Calculated properties

1. trigonal CsTa3O6(SeO3)2 (P-3m1, #164): DFT-PBE net magnetic moment μ 0.0 Bohr magnetons per atom
2. monoclinic MnPS3 (manganese thiophosphate) (C2/m, #12): DFT-r2SCAN net magnetic moment μ 0.0 Bohr magnetons per atom
3. Sr2Bi2Sn3I10 (R-3m): r2SCAN+rVV10 net magnetic moment μ 0.0 Bohr magnetons per atom
4. monoclinic Y2Co3Ni (C2/c, #15): DFT-r2SCAN net magnetic moment μ 0.5 Bohr magnetons per atom
5. Sr2FeO3Cl (P4/nmm): r2SCAN+U+rVV10 net magnetic moment μ 0.0 Bohr magnetons per atom
6. orthorhombic CsWCl4 (Cmcm, #63): r2SCAN+U net magnetic moment μ 0.0 Bohr magnetons per atom
7. monoclinic InTeCl (indium telluride chloride) (P2_1/c, #14): r2SCAN+rVV10 net magnetic moment μ 0.0 Bohr magnetons per atom
8. LaBiIrO6 (P-1): DFT-r2SCAN net magnetic moment μ 0.0 Bohr magnetons per atom
9. triclinic CsAgCrO4 (P1, #1): DFT-r2SCAN net magnetic moment μ 0.0 Bohr magnetons per atom
10. CrMnAs2 (P-3m1): DFT-PBE net magnetic moment μ 1.3 Bohr magnetons per atom
11. rhombohedral TiVO3 (R3c, #161): r2SCAN+U net magnetic moment μ 0.0 Bohr magnetons per atom
12. tetragonal KAuSe2 (P4/mbm, #127): r2SCAN+rVV10 net magnetic moment μ 0.0 Bohr magnetons per atom